Calculations on the (332) facet of tetragonal tantalum platinum phosphide Ta₄PtP (P4/mcc, tetragonal) with r²SCAN yield an E_vac − EF of 4.32 eV.
Calculations on the (112̄0) facet of trigonal V-Mo compound VMo₂ (P3̄m1, trigonal) with r²SCAN yield an E_vac − EF of 4.59 eV.
Calculations on the (001) surface of ScPtBe (Cmcm) with r²SCAN yield an E_vac − EF of 4.00 eV.
Calculations on the (331) facet of cubic Sc-Co-Ni compound Sc₂CoNi (Fm3̄m, cubic) with r2SCAN+rVV10 yield an E_vac − EF of 3.66 eV.
Calculations on the (011) surface of TiMo2C2 (Cmcm) with r²SCAN yield an E_vac − EF of 3.83 eV.
Calculations on the (211) facet of cubic Lu-Mg-Zn compound LuMgZn₂ (Fm3̄m, cubic) with r²SCAN yield an E_vac − EF of 3.66 eV.
Calculations on the (121) surface of CoNi4 (I4/m) with r²SCAN yield an E_vac − EF of 4.94 eV.
Calculations on the (111) facet of orthorhombic neodymium nickel germanide NdNiGe₃ (Cmmm, orthorhombic) (no spin) with r²SCAN yield an E_vac − EF of 3.78 eV.
Calculations on the (013) facet of orthorhombic hafnium copper silicide HfCuSi (Pnma, orthorhombic) with r²SCAN yield an E_vac − EF of 4.20 eV.
Calculations on the (010) facet of monoclinic Mn-Fe-Co compound MnFe₆Co₂ (C2/m, monoclinic) with r²SCAN yield an E_vac − EF of 4.77 eV.
With r²SCAN, we obtain for the (110) facet of orthorhombic calcium yttrium oxide Ca₃YO₄ (Cmmm, orthorhombic) an E_vac − EF of 3.43 eV.
Calculations on the (0001) facet of trigonal SnSb₄As₃ (P3̄m1, trigonal) with r²SCAN yield an E_vac − EF of 4.28 eV.
Calculations on the (101̄0) facet of hexagonal Ta₃C₂N (P6₃/mmc, hexagonal) with r²SCAN yield an E_vac − EF of 3.99 eV.
With r²SCAN, we obtain for the (101) facet of orthorhombic silver iridium oxide AgIr₃O₈ (Immm, orthorhombic) an E_vac − EF of 4.76 eV.
Calculations on the (110) surface of B2 LaMg (Pm-3m) with r²SCAN yield an E_vac − EF of 3.13 eV.
Calculations on the (010) surface of VW (Cmmm) with PBEsol yield an E_vac − EF of 4.87 eV.